ωB97M-V//ωB97X-D3(BJ) predicts that the gas-phase dissociative electron attachment e⁻ + Nb(iPr)Cl4 → Nb(iPr)Cl3 + Cl⁻ (remark: not checked against measurements) has a thermodynamic threshold energy at 0 K of -0.56 eV. B2GP-PLYP-D3(BJ)//ωB97X-D3(BJ) gives the gas-phase ion-pair formation e⁻ + SeCl(NMe2) → SeCl⁻ + NMe2⁺ (rearranged) + e⁻ (remark: not checked against measurements) a thermodynamic threshold energy at 0 K of 5.72 eV. r2SCAN-D4//ωB97X-D3(BJ) predicts that the gas-phase dissociative ionization e⁻ + PdH(hfac) → Pd(hfac) + H⁺ + 2 e⁻ (hfac: hexafluoroacetylacetonato) (remark: not checked against measurements) has a thermodynamic threshold energy at 0 K of 15.89 eV. r2SCAN-D4//ωB97X-D3(BJ) predicts that the gas-phase dissociative electron attachment e⁻ + Sc(NH2)(OEt)2 → Sc(OEt)2⁻ + NH2 (remark: not checked against measurements) has a thermodynamic threshold energy at 0 K of 3.56 eV. ωB97M-V//ωB97X-D3(BJ) gives the gas-phase dissociative ionization e⁻ + FeCpMe(CO)2 → FeCpMe(CO)⁺ + CO + 2 e⁻ (remark: not checked against measurements; a ground state's spin is unsure) a thermodynamic threshold energy at 0 K of 8.26 eV. r2SCAN-D4//ωB97X-D3(BJ) gives the gas-phase dissociative electron attachment e⁻ + Ru(NH2)(hfac)(CO)2 → Ru(NH2)(CO)2 + hfac⁻ (hfac: hexafluoroacetylacetonato) (remark: not checked against measurements) a thermodynamic threshold energy at 0 K of -0.32 eV. PBE0-D3(BJ)//ωB97X-D3(BJ) gives the gas-phase ion-pair formation e⁻ + Co(C2Me2)(CO)2(NO) → Co(CO)2(NO)⁻ + MeC≡CMe⁺ + e⁻ (C2Me2: 2-butyne) (remark: not checked against measurements) a thermodynamic threshold energy at 0 K of 8.29 eV. CCSD(T)//ωB97X-D3(BJ) predicts that the gas-phase dissociative ionization e⁻ + Si(CH2tBu)Cl3 → Si(CH2tBu)Cl2 + Cl⁺ + 2 e⁻ (remark: not checked against measurements) has a thermodynamic threshold energy at 0 K of 17.65 eV.